DFT results

formula & symmetry & case & functional & remark & result \\
\hline
LaCu2 & P6/mmm, hexagonal & - & DFT-PBEsol & - & density of states within about 0.2 eV of the Fermi level 0.620 states/eV per atom; mean Fermi velocity 5.309 10⁵ m/s \\
GaAl2P3 & C222, orthorhombic & -2% (010) biaxial strain & DFT-PBEsol & - & longest distance from Al to its first shell of neighbours 2.352 Å; strain normal to the (010) plane 1.954 % \\
Sr2AlVO6 & P4/mmm & - & PBEsol+U & - & calculated band gap 0.00 eV \\
Ti2Sn3O10 & Cmmm & +4.5% shear strain between [001] and [010] & CHGNet 0.3.0 (machine-learned potential) & - & energy relative to the unstrained cell 4.292 meV/atom; shear stress 2.625 GPa \\
ScAl2GaO6 & R3, rhombohedral & - & rSCAN & doubtful: it includes the strain energy of another functional's geometry & energy of formation -3.10 eV per atom \\
ZrTaTi2Si4 & Pmm2, orthorhombic & - & PET-MAD-S 1.6 (machine-learned potential) & - & energy of formation -0.45 eV per atom \\
W3MoSi8 & C2/m, monoclinic & ε_[100] = -2.25%, uniaxial & DFT-PBE & - & calculated band gap 0.00 eV \\
AuIn3 & P4/mmm, tetragonal & - & DFT-PBE & - & energy of formation -0.07 eV per atom \\